Calculated properties

## c-boron nitride, Co_{B} center, charge state -1, 3 unpaired electrons
r²SCAN results
Co-N bond length (4 nearest N atoms): 1.81 Å
Co–N bond-stretching stiffness for each of the 4 N atoms closest to Co: 19.3 eV/Å²